DFT results

DFT (r2SCAN) run on Zr2PdAl2 (P4/mbm) finished: Pd–Al nearest-neighbor distance = 2.50 angstrom, Zr–Al nearest-neighbor distance = 2.81 angstrom